DFT results

At the HSE06 hybrid DFT level, Cu₃AgCd₂Si₂Se₈ (space group C2, no. 5) shows a volume of 23.5 Å³ per atom.
According to r2SCAN meta-GGA, the Sr-Mg-Co-Ga compound SrMgCoGa₂ (space group P4/mmm, no. 123) (↑↓↑↓ spin stacking of (001) planes) (remark: doubtful: it includes the strain energy of another functional's geometry) has an energy relative to the ferromagnetic start of 86.98 meV per Co atom.
According to r2SCAN meta-GGA, strontium orthogermanate (Sr₂GeO₄) (space group Fddd, no. 70) has a volume of 16.1 Å³ per atom.
According to rVV10, the Co-Ni-Cu-Sn compound CoNi₂CuSn₄ (space group P3m1, no. 156) ([0001]–[11-20] shear strain: +2.25%) has a theoretical band gap of 0.00 eV.
At the EAM (force field) level, Co2Cu2Ni3 (space group R3m) shows a volume of 11.2 Å³ per atom.
According to HISS, potassium hexafluorophosphate (KPF₆) (space group R-3, no. 148) has a theoretical band gap of 11.43 eV.
According to r2SCAN+rVV10, CaRuIn (space group Pnma) has a volume of 21.6 Å³ per atom.
At the MACE-MPA-0 (machine-learned potential) level, the chromium titanium zirconium nitride CrTi₂ZrN₄ (space group R3m, no. 160) shows a volume of 10.0 Å³ per atom.
At the DFT (PBEsol) level, the Cu-In compound CuIn₈ (space group I4/mmm, no. 139) (under 2 GPa) shows a volume of 22.5 Å³ per atom.
At the MS-PBEl level, Fe5In (space group P-3m1) shows a density of states within about 0.2 eV of the Fermi level of 0.524 states/eV per atom, a spin polarisation near the Fermi level of -21.73 % and a largest spin moment on one atom of 2.694 μB.
According to PBEsol+D3(BJ), CH₈N₄O₄Se (space group P-1, no. 2) has a theoretical band gap of 4.21 eV.
At the MACE-MPA-0+D3(BJ) (machine-learned potential) level, ordered In₀.₆₂₅Ga₀.₃₇₅Se (space group P3m1, no. 156) shows an energy of formation of -0.52 eV per atom.